{"formula": "hydroxylated α-cristobalite SiO2(101) (single silanols, 4.9 OH/nm²)", "case": "band of the Si-O stretch of OH bonded to Si (mixed with the motion of the slab's own bonds; bend of OH bonded to Si; the higher in wavenumber of 2 such; 3 modes per cell) at the reacting site after the step La-O-H* + HfCl4 → La-O-HfCl3* + HCl (earlier: LaCp3 binds at O-H and loses Cp as CpH, then H2O replaces the grafted group's Cp with OH, releasing CpH (twice)), 1.6 nm² cell", "xc": "rev-vdW-DF2", "remark": "such values missed their lab check in r2SCAN+rVV10; the product may have lower forms", "harmonic wavenumber (intensity-weighted mean) [cm-1]": 943}